First-principles data

| Crystal | Symmetry | Theory | Result |
|---|---|---|---|
| BeHg3S4 | Amm2 | mBEEF | reciprocal of the direction-averaged inverse hole effective mass 0.256 m_e |
| SrHOI | P6_3mc, #186 | DFT (PBEsol) | reciprocal of the direction-averaged inverse hole effective mass 0.797 m_e; G_VRH 13.51 GPa; Hill-averaged Young's modulus 35.78 GPa; single-crystal elastic constant C11 60.74 GPa; single-crystal elastic constant C12 27.36 GPa |
| Se3S | P1, #1 | HSE03 | reciprocal of the direction-averaged inverse hole effective mass 0.784 m_e |
| ZnCd7SeTe7 | Pmm2 | DFT (r2SCAN) | reciprocal of the direction-averaged inverse hole effective mass 0.215 m_e; median optical excitation energy 4.672 eV; formation energy referenced to the Pmm2 phases of Zn8SeTe7 and Cd8SeTe7 12.38 meV/atom |